Simulation summary

Calculations on an In substitutional on Mg (In_Mg) (site 2 of 2) in Mg2ZrFeRh4 (P4/mmm) (substitution level 1/8) with DFT (PBEsol) yield a density of states within about 0.4 eV of the Fermi level of 0.407 states/eV per atom, a spin polarisation near the Fermi level of -29.81 %, a net spin moment of the cell of 17.2 μB and a largest spin moment on one atom of 3.277 μB.
Calculations on a Te substitutional on Sb (Te_Sb) (site 1 of 2) in ordered AlAs0.6Sb0.4 (Cm) (substitution level 1/6) with DFT (PBEsol) yield a substitution energy of 0.32 eV.
Calculations on a Ru substitutional on Ti (Ru_Ti) in ZrGa2-type TiAl2 (substitution level 1/12) with DFT (r2SCAN) yield a lattice constant a of 3.930 Å, a lattice constant b of 12.08 Å, a lattice constant c of 3.943 Å, a mean distance from the doped site to its 12 nearest neighbours of 2.807 Å and a change in volume per atom of -0.753 %.
Calculations on the (10-10) surface of RhZn2Al6 (P-62m) (6.1 Å film) with MACE-MPA-0 (machine-learned potential) yield a surface energy of 0.94 J/m2.
With DFT (r2SCAN), we obtain for a S substitutional on O (S_O) (site 1 of 4) in CaGa4O7 (C2/c) (substitution level 1/14) a substitution energy of 3.08 eV.
With DFT (r2SCAN), we obtain for a Ca2Ir2InSn3(010) slab (Cm) (10.8 Å slab) a work function of 4.05 eV.
Calculations on Na3LiO4 (Cm) with AM05 (remark: doubtful) yield a hole mass (harmonic mean over directions) of 3.697 m_e.
With DFT (r2SCAN), we obtain for ZrMn6AlSn5 (P-6m2) a magnetic moment of 1.55 μB/atom.
Calculations on a RbBeF3(001) slab (P212121) (12.5 Å slab) with DFT (PBEsol) yield an electron affinity of 0.78 eV.
With DFT (r2SCAN), we obtain for the (110) surface of CrFe2Al (P4/mmm) (5.9 Å film) (remark: doubtful: the run may have ended in a false, metastable or unconverged electronic or spin state) a density of states within about 0.2 eV of the Fermi level of 0.728 states/eV per atom, a spin polarisation near the Fermi level of -22.17 % and a largest spin moment on one atom of 3.711 μB.
With PET-OMat-S (machine-learned potential), we obtain for HfTiNb2Ge2 (I4mm) a bulk modulus of 143 GPa.
Calculations on TlCrO2Cl2 (Pmm2) with DFT-LDA yield a magnetic moment of 0.50 μB/atom.
With DFT (PBEsol), we obtain for MnNiS4 (Imma) (remark: not the ground state) a density of states within about 0.4 eV of the Fermi level of 0.445 states/eV per atom, a spin polarisation near the Fermi level of -14.33 %, a shear modulus (Hill average) of 19.12 GPa, a Young's modulus (Hill average) of 50.32 GPa, a largest spin moment on one atom of 2.507 μB and a Poisson's ratio (Hill average) of 0.316.
Calculations on a Ni5Ge(010) slab (Cmmm) (5.2 Å slab) with DFT-LDA yield a density of states within about 0.2 eV of the Fermi level of 1.245 states/eV per atom, a spin polarisation near the Fermi level of -47.95 % and a largest spin moment on one atom of 0.366 μB.
With DFT (PBEsol), we obtain for a neutral Si vacancy (V_Si) in HfSiC2 (Pmc21) (32-atom simulation cell) a calculated widest gap near the Fermi level of 0.376 eV and a calculated gap between filled and empty levels of 0.376 eV.
With r²SCAN+SOC, we obtain for a CeRuSi3(100) slab (I4mm) (8.3 Å slab) a work function of 4.11 eV.
Calculations on the (10-11) surface of Ta6Nb (R-3) (8.2 Å film) with HSE12s yield a work function of 3.96 eV.
With hybrid DFT (HSE06), we obtain for Zr4TiSn3O16 (Pmm2) (remark: doubtful: the cell and its end members may not have kept one structure) an energy of mixing from ZrTiO4 and ZrSnO4 in the Pmma structure of 1.629 meV/atom.
Calculations on Re substituting for Mn in Mn2Al (I4/mmm) (1 in 18) with optB88-vdW (remark: doubtful: it includes the strain energy of another functional's geometry) yield a substitution energy of 0.26 eV.
With r²SCAN+SOC, we obtain for an InAl2PSb2(11-20) slab (P3m1) (4.3 Å slab) an electron affinity of 3.62 eV.
With HSE06+D3(BJ), we obtain for an In substitutional on Te (In_Te) in SnTeS4 (Pmn21) (substitution level 1/4) (remark: doubtful) a calculated widest gap near the Fermi level of 0.773 eV, a net spin moment of the cell of 0.500 μB and a largest spin moment on one atom of 0.054 μB.
With DFT (r2SCAN), we obtain for ordered Pd5Zn0.75Cd0.25 (I4/mmm) a formation energy of -0.18 eV/atom.
With HSE12, we obtain for a FeCr2Se4(010) slab (C2/m) (9.0 Å slab) a magnetic moment of 1.43 μB/atom.
Calculations on a RbCaSb(100) slab (P4/nmm) (16.0 Å slab) with DFT (PBEsol) yield an electron affinity of 2.31 eV.
Calculations on a neutral Ti vacancy (V_Ti) in TiFePd4 (Cmmm) (36-atom simulation cell) with DFT (r2SCAN) (remark: doubtful) yield a mean outward shift of the defect site's first shell of neighbours of -0.045 Å and a largest shift of a host atom of 0.094 Å.
With hybrid DFT (HSE06), we obtain for a Co4PtNi(11-20) slab (P6/mmm) (8.0 Å slab) (remark: doubtful: the cells may be in different spin or electronic states, so their differences needn't come from the stated change) a work function of 4.57 eV.
Calculations on Sc3Co8Cu (Cm) with DFT (PBEsol) yield a density of states within about 0.4 eV of the Fermi level of 1.211 states/eV per atom, a spin polarisation near the Fermi level of -47.05 % and a largest spin moment on one atom of 1.236 μB.
Calculations on an Au substitutional on Pd (Au_Pd) in MoSi2-type Ti2Pd (substitution level 1/9) with hybrid DFT (HSE06) yield a substitution energy of 0.64 eV.
Calculations on a (110) film of TiV5 (about 14 Å thick ({211} on the underlying cubic axes), with Nb for the outermost V) with DFT (PBEsol) yield a density of states within about 0.2 eV of the Fermi level of 1.452 states/eV per atom.
Calculations on Ba3Mg2Cu2Sb4 (P-3m1) with r²SCAN+D3(BJ)-ATM yield a calculated widest gap near the Fermi level of 0.392 eV and a calculated gap between filled and empty levels of 0.392 eV.
Calculations on a Cd substitutional on Mg (Cd_Mg) (site 2 of 3) in Mg6LaCu2 (P4/mmm) (substitution level 1/24) with BLYP (remark: doubtful: it includes the strain energy of another functional's geometry) yield a substitution energy of -0.40 eV.
Calculations on Hf3Zr2TiN6 (P-3m1) with MS1 yield a density of states within about 0.4 eV of the Fermi level of 0.315 states/eV per atom.